PtLa2CaGe2 (space group C2/m) by a learned potential, on a structure that the potential relaxed and DFT didn't -> volume by a learned potential, on a structure that it relaxed and DFT didn't 25.56 Å³ per atom, formation energy by a learned potential, on a structure that it relaxed and DFT didn't -0.881 eV per atom, energy above rivals by a learned potential, on a structure that it relaxed and DFT didn't 68 meV per atom
Mn12Pb2O25 (space group I4/m) by a learned potential, on a structure that the potential relaxed and DFT didn't -> volume by a learned potential, on a structure that it relaxed and DFT didn't 10.57 Å³ per atom, formation energy by a learned potential, on a structure that it relaxed and DFT didn't -1.794 eV per atom, energy above rivals by a learned potential, on a structure that it relaxed and DFT didn't 24 meV per atom
PtReZr2 (space group Fm-3m) by a learned potential, on a structure that the potential relaxed and DFT didn't -> volume by a learned potential, on a structure that it relaxed and DFT didn't 17.85 Å³ per atom, formation energy by a learned potential, on a structure that it relaxed and DFT didn't -0.627 eV per atom, energy above rivals by a learned potential, on a structure that it relaxed and DFT didn't 94 meV per atom
GaVB (space group Cmcm) by a learned potential, on a structure that the potential relaxed and DFT didn't -> volume by a learned potential, on a structure that it relaxed and DFT didn't 11.00 Å³ per atom, formation energy by a learned potential, on a structure that it relaxed and DFT didn't -0.423 eV per atom, energy above rivals by a learned potential, on a structure that it relaxed and DFT didn't 150 meV per atom